First-principles data

crystal & case & method & remark & H-H distance at the transition state (a bond that the reaction forms) [Å] & Ge-Ge distance at the transition state (a bond that the reaction forms) [Å] & Ge-H distance at the transition state (a bond that the reaction breaks, shorter of two) [Å] & Ge-H distance at the transition state (a bond that the reaction breaks, longer of two) [Å] & lower bound on the transition state's imaginary frequency [cm-1] & zero-point correction to the transition-state energy (relative to the separated reactants) [eV] \\
\hline
Si$_{0.5}$Ge$_{0.5}$(100)(2×1) at 1 ML H coverage (one H on each dimer atom) & reaction Ge-H* + GeH4 → Ge-GeH3* + H2, cell footprint 1.22 nm² & r²SCAN+rVV10 & one random arrangement of the alloy & 0.81 & 3.78 & 2.08 & 2.28 & 389 & 0.00 \\